First-principles data

YAgSn2Se4 (P2/m), (100) surface, ending in half a plane of YSn over 2 Se, from the bulk band edges by HSE06 → electron affinity 3.34 eV